Q: What does DFT-r2SCAN give for the (110) surface of Fe2VAl (Fm-3m) (ending in Fe2VAl over Fe2VAl, from the bulk band edges)?
A: The ionization potential is 4.80 eV.

Q: What does DFT-r2SCAN give for the ThCr2Si2-type As₂BaZn₂(101) surface (outermost layer a half-occupied layer of Ba, subsurface Zn)?
A: The scalar surface stress ½ Tr f (positive if tensile) is 0.2 N/m.

Q: What does r²SCAN with HSE06 band edges give for a F dopant on an O site in Al₂MgO₆Ti (No. 146) (site 9b at 0.06 0.7 0.28) (remark: further charges may be stable)?
A: The (1+/0) CTL above the VBM is 3.85 eV and the (1+/0) CTL below the CBM is 1.40 eV.

Q: What does r²SCAN+rVV10 give for the Cs₂PSe₅(100) surface (No. 2) (outermost layer Se, subsurface Cs)?
A: The position of filled surface states above the valence band edge is 0.14 eV and the scalar surface stress ½ Tr f (positive if tensile) is 0.0 N/m.